Crystal; Symmetry; Functional; Remark; Static εr
ludwigite-type Ni2CrO2(BO3); -; r²SCAN+U and HSE06; -; 8.3
MgMnO2; R-3m; r²SCAN+U and HSE06; -; 15.0
Li3AlMo2O6(AsO4)2; P-1; DFT (r2SCAN); -; 15.1
monoclinic rubidium molybdate; -; DFT (r2SCAN); -; 6.4
potassium tetrafluoroberyllate; Pnma; DFT (r2SCAN); -; 6.7
Ag3SiF7; Cm; DFT (r2SCAN); -; 9.8
InGaS3; Cmc2_1; r²SCAN and r²SCAN+rVV10; -; 10.4
Mn6O7F5; Cm; r²SCAN+U and HSE06; -; 10.4
Ag2CuAsO4; P1; DFT (r2SCAN); -; 11.5
SrBi6V4O20; P-1; DFT (r2SCAN); -; 37.8
Zn3Al2Se6; R3; DFT (r2SCAN); -; 8.8
Sc4Ti3O12; P1; DFT (r2SCAN); -; 30.1
CaIn2P2; R-3m; r²SCAN and r²SCAN+rVV10; -; 16.9
CuFe2InSe4; I-42m; r²SCAN+U and PBEsol+U; -; 12.2
YZnPO; R-3m; DFT (r2SCAN); -; 17.7
CsTmZnSe3; Cmcm; r²SCAN and r²SCAN+rVV10; -; 10.3
CuPtPS2; Cmc2_1; DFT (r2SCAN); -; 19.5
ruthenium(IV) oxide; P2_1/c; PBEsol+U; -; 31.9
Ag2MnF6; P4_2/mnm; r²SCAN+U and HSE06; has imaginary modes; 6.0
InGa2Sb3; Cc; r²SCAN and r²SCAN+rVV10; -; 17.1
Ag2AsPS4; P1; r²SCAN and r²SCAN+rVV10; -; 8.8
BaGe2O5; Cmce; DFT (r2SCAN); -; 13.5
beta-tellurium trioxide; -; DFT (r2SCAN); -; 12.7
HoMoB4; Pbam; DFT (r2SCAN); -; 36.5
K3Nb3O6(BO3)2; P31m; DFT (r2SCAN); -; 23.2
ZnB2S4O16; P2_1/c; DFT (r2SCAN); -; 5.5
YCuSe2; P3m1; DFT (r2SCAN); -; 14.9
Ag2MnGeSe4; Pmn2_1; r²SCAN+rVV10 and PBEsol+U; -; 11.5
CaCuAs; P6_3/mmc; DFT (r2SCAN); -; 20.8
La7Mo7O30; R-3; PBEsol+U; -; 28.9
calcium chromite; Pnma; r²SCAN+U and HSE06; -; 10.9
Sr(VO)2(PO4)2; Fdd2; r²SCAN+U and HSE06; -; 10.7